Calculated properties

formula; space group; method; lowest zone-center optical phonon frequency (negative if imaginary) [cm-1]; average high-frequency dielectric constant; static refractive index n(0) averaged over directions; optical birefringence (extraordinary minus ordinary)
KHCl2; R-3m; DFT (PBEsol); 84.45; 2.152; 1.467; 0.190